Computed values

We ran DFT-HSE06 on In on Hf's site next to interstitial H in monoclinic HfO2 (P21/c) (charge +1, spin 1/2, about C1 symmetry, nucleus: Hf with 7 O at 2.07 to 2.20 Å, 2.07 Å from the atom with the most spin) and found that its site spin magnetisation (Voronoi-cell integration) is -0.018 electrons, its s contribution to the site's PAW-sphere spin magnetisation is -0.001 electrons, its integrated p spin density inside the atomic PAW sphere is -0.001 electrons and its d-projected spin magnetization within the atom's PAW sphere is -0.018 electrons.
When a La_Ta center in TaB2 (P6/mmm, no. 191) is calculated with optB86b-vdW on r2SCAN geometries (remark: not checked against measurements), the defect formation energy of dissolved La, chemical potentials fixed by bulk La and bulk Ta is 3.16 eV.
We ran harmonic transition-state theory on r2SCAN+rVV10//rev-vdW-DF2 on the reaction Ru(CH2CHCH2)2(cod)* → Ru(CH2CHCH2)(CH2CCH2)(cod)* + H* on Ru(0001) precovered with 7.5 NH per nm² (1.59 nm² cell, cod: 1,5-cyclooctadiene) (remark: the same calculation in rev-vdW-DF2 missed its lab check on clean surfaces' barriers; the layer has a lower arrangement that the search missed; may be too fast, as any rise to the separated fragments isn't counted) and found that its log10(kf/s⁻¹) at 200 °C is 9.9, its log10(kf/s⁻¹) at 300 °C is 10.4 and its log10(kf/s⁻¹) at 400 °C is 10.8.
When a V_Be center in wurtzite BeO (total spin moment of 3 μB in the +1 charge state and 2 μB in the 0 charge state) is calculated with HISS (remark: such values missed their lab check), the energy released on relaxing charge state +1 from the equilibrium geometry of charge state 0 to its own is 1.24 eV, the Huang–Rhys S of the final charge state +1 after a vertical transition at the geometry of charge state 0 is 13, the effective vibrational quantum ħΩ at charge +1 along the generalized coordinate Q between charge states +1 and 0 is 88 meV, the energy released on relaxing charge state 0 from the equilibrium geometry of charge state +1 to its own is 1.31 eV, the Huang–Rhys S of the final charge state 0 after a vertical transition at the geometry of charge state +1 is 12 and the effective vibrational quantum ħΩ at charge 0 along the generalized coordinate Q between charge states +1 and 0 is 99 meV.